{"compound": "Li₂TaNbO₆", "space_group": "R3", "method": "DFT-PBEsol", "theoretical minimum direct band gap [eV]": 3.524}
{"compound": "ZrPtSe₄", "space_group": "P2/c", "system": "-1% biaxial strain in the (100) plane", "method": "HSE06@PBE", "theoretical minimum direct band gap [eV]": 0.941}